First-principles data

With transition-state theory on r2SCAN+rVV10, we obtain for the reaction Ru(PhEt)(Et-chd) → C16H21Ru* + H* (by C-H scission; Ru(PhEt)(Et-chd) = (1-ethyl-1,4-cyclohexadiene)(ethylbenzene)ruthenium) on bare W(110) (1.13 nm² cell, gas at 10 Pa) (remark: this method missed its lab check on sticking probabilities; crowded by its periodic images) a log10 of the rate constant of the reverse reaction in s⁻¹ at 250 °C of 4.8 and a log10 of the reactive sticking probability at 250 °C of 0.0. With transition-state theory on optB88-vdW//r2SCAN+rVV10, we obtain for the reaction [C2H3O2]* + MoOF4 → F* + [C2H3O2]MoOF3* at a full inhibitor layer of acetic acid (bound by AcOH → C2H3O2* + ½ H2; 5.6 per nm²) on bare TiN(100) (1.78 nm² cell, gas at 10 Pa) (remark: not checked against measurements; each molecule is taken to wait as the bound ion; with estimated vibrations) a log10 of the rate constant of the reverse reaction in s⁻¹ at 400 °C of 8.8. With transition-state theory on rev-vdW-DF2//r2SCAN+rVV10, we obtain for the reaction Hf(NO3)4 → HfN4O12* (with its ring open) at a full inhibitor layer of acetic acid (bound by AcOH → C2H3O2* + ½ H2; 7.6 per nm²) on bare (0001) face of ruthenium (1.57 nm² cell, gas at 10 Pa) (remark: not checked against measurements; a product has no bond to the surface, and might desorb; an inhibitor lifts off the surface, over an unknown barrier; includes a rearrangement of the surface; the inhibitors move aside, over an unknown barrier; with estimated vibrations) a log10 of the rate constant of the reverse reaction in s⁻¹ at 250 °C of -6.2. With transition-state theory on rev-vdW-DF2//r2SCAN+rVV10, we obtain for the reaction MoO2Cl2 → MoO2Cl2* (between the inhibitors) at a full inhibitor layer of ethanethiol (bound by EtSH → C2H5S* + ½ H2; 5.9 per nm²) on bare (110) face of molybdenum (1.54 nm² cell, gas at 10 Pa) (remark: not checked against measurements; from a constrained structure, not a true saddle; the inhibitors move aside, over an unknown barrier; the top may be a constrained point on the way into the layer; with estimated vibrations) a log10 of the rate constant of the reverse reaction in s⁻¹ at 400 °C of -6.8 and a log10 of the reactive sticking probability at 400 °C of -5.5.